orthorhombic Zr₂HfTi₃O₂ (Imm2, orthorhombic); r²SCAN; average bond length from Hf to its 2 closest atoms: 2.166 Å